Calculated properties

According to HSE06, the (001) ordered AgInTe0.5Se1.5 surface in C2 (top layer Ag, then Te, from the bulk band edges) has a CBM depth below vacuum of 4.71 eV.
At the r²SCAN level, the (011) surface of SrCuO2(O2) in P-1 (ending in O over SrO, from the bulk band edges) shows a CBM depth below vacuum of 4.47 eV.
According to r²SCAN, a (11-20)-oriented surface of sodium metathioborate (NaBS2) in R-3c (top layer Na (out of Na2S), then NaS (out of Na2S) and S, from the bulk band edges) has a CBM depth below vacuum of 1.69 eV.
According to r2SCAN+rVV10, the (01-12) Nb6LuCl18 surface in R-3 (top layer 2 Cl, then Cl, from the bulk band edges) has a CBM depth below vacuum of 5.06 eV.
At the r²SCAN level, the (11-1) ordered CuGaSe1.5S0.5 surface in C2 (top layer Cu, then GaSe2, from the bulk band edges) shows a CBM depth below vacuum of 4.36 eV.
At the r²SCAN level, the (112) CuSrF4 surface in I4/mcm (top layer F, then 2 F, F and Sr2Cu2, from the bulk band edges) shows a CBM depth below vacuum of 4.74 eV.
At the HSE06 level, the (012) surface of La3CuO6 in P2/m (ending in O over O and LaO, from the bulk band edges) shows a CBM depth below vacuum of 4.17 eV.
At the r²SCAN level, the (011) BiLa3O7 surface in Cmcm (top layer O, then 2 O, from the bulk band edges) shows a CBM depth below vacuum of 4.06 eV.
According to HSE06, the (010) orthorhombic calcium tin oxide surface (top layer CaO, then O, from the bulk band edges) has a CBM depth below vacuum of 1.76 eV.
At the HSE06 level, the (101) HgAg2GeS4 surface in I-42m (top layer half a layer of Hg, then S, from the bulk band edges) shows a CBM depth below vacuum of 4.77 eV.
According to r²SCAN, the (100) surface of YO(OH) in P21/m (ending in H over 2 O, from the bulk band edges) has a CBM depth below vacuum of 0.54 eV.
At the HSE06 level, the (010) surface of BaAg2SiS4 in I222 (ending in 2 S over BaAg2Si, from the bulk band edges) shows a CBM depth below vacuum of 3.42 eV.